Calculated properties

## ordered Ta2.5Nb0.5Pt in P-4m2
r2SCAN meta-GGA results
interband ε2 (3 eV): 17
interband ε2 (5 eV): 10

## MgIrTaO6 in P4_2nm
r2SCAN meta-GGA results
mean spins with what they induce (Ir): 1.8 μB

## YAgO2 in R-3m
r2SCAN shifted to the HSE06 gap results
onset of direct absorption at 1 per μm: 4.36 eV
computed onset above band gap: 0.54 eV
onset of direct absorption at 10 per μm: 4.43 eV
direct absorption at 589 nm: 0.00 per μm
efficiency of an ideal solar cell 0.5 μm thick by direct absorption: 0.0 %

## TlGeTaS5 in P-1
r2SCAN meta-GGA results
computed least direct gap with spin-orbit coupling: 1.08 eV

## CaYBiSe4 in P2/m
r2SCAN+rVV10 results
volume: 28.4 Å³ per atom

## Er5V2O12 in P-1
r2SCAN+U results
nearest neighbours (V–O): 1.80 Å
nearest neighbours (Er–O): 2.24 Å

## BaYSe2F in P4/mmm
r2SCAN+rVV10 results
energy above hull: 53 meV/atom
cohesive energy: 5.45 eV/atom
density: 4.99 g/cm³

## Rh4Ir4Pt in I4/mmm
r2SCAN meta-GGA results
reflectance (450 nm): 76 %
reflectance (550 nm): 79 %
reflectance (633 nm): 80 %
reflectance (650 nm): 80 %

## RhOF in Pmmn
r2SCAN+rVV10 results
electrons per atom (filled shells, Rh 4d): 7.2
band centre from the valence band top (filled shells, Rh 4d): -2.68 eV
electrons per atom (filled shells, O 2p): 4.8
band centre from the valence band top (filled shells, O 2p): -5.62 eV
electrons per atom (filled shells, F 2p): 5.5
band centre from the valence band top (filled shells, F 2p): -5.30 eV

## Ra2LaNbO6 in C2/m
r2SCAN meta-GGA results
energy above hull: 0.0 meV/atom
cohesive energy: 6.27 eV/atom
density: 7.73 g/cm³
formation energy with spin-orbit coupling: -3.238 eV/atom

## BaIn in Cmmm
r2SCAN meta-GGA results
unscreened plasma energy of free electrons: 3.61 eV
least unscreened plasma energy over polarisations: 2.16 eV
lowest plasmon: 9.57 eV
plasmonic quality −ε1/ε2 at 633 nm: 0.26
sunlight absorbed by an opaque piece: 43 %
daylight through a 10 nm film: 33 %

## ZnFeO(AsO4) in P2_12_12_1
r2SCAN+U results
elastic constant (C44): 47.6 GPa
elastic constant (C55): 45.4 GPa
elastic constant (C66): 34.8 GPa